Simulation summary

formula & system & theory & result \\
\hline
antipolar orthorhombic (Pbca) HfO2 with Al on 6.25% of the cation sites and compensating vacancies on 1.56% of the O sites & clamped to the polar phase's (001) plane at -2% biaxial strain, in its own lowest orientation, one quasi-random Hf30Al2O63 cell & r2SCAN+rVV10 & Bader charge of Al (average) 2.60 e; Bader charge of Hf (average) 2.72 e; Bader charge of O (average) -1.38 e \\
planar-constrained hexagonal h-AlN with 27.1% of the cations replaced by Sc & cell and ions relaxed to zero stress, single Al$_{35}$Sc$_{13}$N$_{48}$ SQS cell & r2SCAN+rVV10 & Bader charge of Al (average) 2.51 e; Bader charge of Sc (average) 1.88 e; Bader charge of N (average) -2.34 e \\
Al-W co-doped m-Hf$_{0.5}$Zr$_{0.5}$O$_2$ (P21/c), 6.25 cat% Al and 3.12 cat% W & cell and ions relaxed to zero stress, single Zr$_{15}$Hf$_{14}$Al$_2$WO$_{64}$ SQS cell & r2SCAN+rVV10 & Bader charge of Al (average) 2.60 e; Bader charge of Hf (average) 2.72 e; Bader charge of Zr (average) 2.68 e; Bader charge of W (average) 3.13 e; Bader charge of O (average) -1.35 e \\
cubic zinc-blende AlN with 8.33% of the cations substituted by Er & cell and ions relaxed to zero stress, single Al$_{44}$Er$_4$N$_{48}$ SQS cell & r2SCAN+rVV10 & Bader charge of Al (average) 2.49 e; Bader charge of Er (average) 1.87 e; Bader charge of N (average) -2.44 e \\
(C, O)-codoped wurtzite AlN (2.08% and 2.08% of anion sites, respectively) & fully relaxed Al$_{48}$CN$_{46}$O supercell & r2SCAN+rVV10 & Bader charge of Al (average) 2.50 e; Bader charge of N (average) -2.50 e; Bader charge of C (average) -3.16 e; Bader charge of O (average) -1.76 e \\
zinc and silicon co-doped AlN, hexagonal BN-like polymorph with planarity enforced, 8.33% and 8.33% of cation sites respectively & wz (0001) in-plane lattice, ε$_∥$ = -2%, 1 SQS, Al$_{40}$Zn$_4$Si$_4$N$_{48}$ & r2SCAN+rVV10 & Bader charge of Al (average) 2.52 e; Bader charge of Zn (average) 1.10 e; Bader charge of Si (average) 3.18 e; Bader charge of N (average) -2.46 e \\
antipolar Pbca phase of Hf$_{0.5}$Zr$_{0.5}$O$_2$ with Al substituted on 6.25% of the cation sites and 1.56% of the O sites vacant for charge compensation & cell and ions relaxed to zero stress, single Hf$_{15}$Zr$_{15}$Al$_2$O$_{63}$ SQS cell & r2SCAN+rVV10 & Bader charge of Al (average) 2.59 e; Bader charge of Hf (average) 2.73 e; Bader charge of Zr (average) 2.68 e; Bader charge of O (average) -1.37 e \\